Computed values

Crystal & Symmetry & Theory & Result \\
\hline
CoIr$_{3}$ & R$\bar{3}$m & r2SCAN & absorptive part of the interband relative permittivity at 3 eV 19; absorptive part of the interband relative permittivity at 5 eV 7.0 \\
C$_{16}$H$_{16}$N$_{2}$O$_{2}$Pd & P2$_{1}$/c & r2SCAN+rVV10 & hole eff. mass (b direction) 1.4 m_0; hole effective mass at 4 degrees from the crystallographic c direction 32 m_0 \\
Ti$_{4}$TaAl$_{3}$ & P4/mmm & r2SCAN & absorption cross section per unit volume of a small sphere in water from 400 to 700 nm 14 μm²/μm³; absorption cross section per unit volume of a small sphere in water from 700 to 1350 nm 4.2 μm²/μm³ \\
Sr$_{2}$NiP$_{2}$ & C2/m & r2SCAN & absorption cross section per unit volume of a small sphere in water from 400 to 700 nm 17 μm²/μm³; absorption cross section per unit volume of a small sphere in water from 700 to 1350 nm 7.8 μm²/μm³ \\